First-principles data

1. RuNi<sub>2</sub>Pt<sub>12</sub> (space group I4/m): SevenNet-0 (machine-learned potential) atomic volume 15 Å^3/atom
2. Mn3Ge (space group Pm-3m), +1.5% uniaxial strain along [001]: WC atomic volume 12 Å^3/atom
3. TiZrCN (space group P4mm): optB88-vdW formation energy from the elements -1.6 eV/atom
4. ordered Cs<sub>1.5</sub>Na<sub>1.5</sub>P (space group P3m1): GGA-PBEsol atomic volume 37 Å^3/atom